DFT results

Within r2SCAN, Y at the Σ11 (332)[1-10] symmetric tilt grain boundary in bcc Mo (one solute atom per 0.93 nm²) (remark: not checked against measurements) is found to have a FS segregation energy with the solute in its most stable site on either fracture surface, substitutional site in bulk Mo as zero (negative = bound) of -3.50 eV.
Sn impurity at the coincidence interface of (110)-oriented Mo and (0001)-oriented Ti (one impurity atom per 1.05 nm², near-coincidence match of 15:14 surface cells, in-plane rotation 0.4°, misfit accommodated by straining the titanium 1.4% and -0.6%) was studied in r2SCAN (remark: not checked against measurements; an idealized interface, with no sites tried inside the Ti; the partner has distorted; a lower, rearranged form isn't counted; the host has moments that may be an artifact), where its solute segregation energy from a bulk Mo substitutional site to the Ti fracture surface (negative = favourable) equals -1.63 eV.
Within r²SCAN+rVV10, Co at the CSL interface of Mo(110) with two graphene layers (solute density one per 1.12 nm², 16:22 coincidence cell, 6.2° rotation, graphene strained by -0.1% and -2.6%) (remark: not checked against measurements; an idealized interface, with no sites tried inside the graphene) is found to have an E_seg,FS (solute, bulk Mo substitutional site to Mo fracture surface, negative if bound) of -0.51 eV.
silver at the coincidence-lattice interface of molybdenum (110) with the nitrogen-terminated (111) face of TiN (one impurity atom per 0.98 nm², near-coincidence match of 14:13 surface cells, in-plane rotation 0.8°, misfit accommodated by straining TiN 0.2% and -2.7%) was studied in r2SCAN (remark: not checked against measurements; an idealized interface, with no sites tried inside the TiN; the fracture surfaces are metastable), where its E_seg,FS (solute, bulk Mo substitutional site to Mo fracture surface, negative if bound) equals -2.38 eV.
Zn segregant at the Ta-terminated Mo(110)/WC-type TaN(0001) coincidence interface (one impurity atom per 1.05 nm², near-coincidence match of 15:14 surface cells, in-plane rotation 0.4°, misfit accommodated by straining TaN 1.4% and -0.7%) was studied in r2SCAN (remark: not checked against measurements; an idealized interface, with no sites tried inside the TaN; the host has moments that may be an artifact), where its E_seg,FS (solute, bulk Mo substitutional site to Mo fracture surface, negative if bound) equals -1.04 eV.